Y2Ni4SbAs3 in P-4m2 by r2SCAN -> ε2 at 3 eV excluding the intraband (Drude) term 11, ε2 at 5 eV excluding the intraband (Drude) term 7.7
ordered InSb0.125As0.875 in F-43m by r2SCAN+rVV10 -> ε2 at 0.5 eV excluding the intraband (Drude) term 2.5, ε2 at 0.75 eV excluding the intraband (Drude) term 2.3, ε2 at 1 eV excluding the intraband (Drude) term 2.3, ε2 at 1.25 eV excluding the intraband (Drude) term 2.6, ε2 at 1.5 eV excluding the intraband (Drude) term 3.2, ε2 at 2 eV excluding the intraband (Drude) term 9.0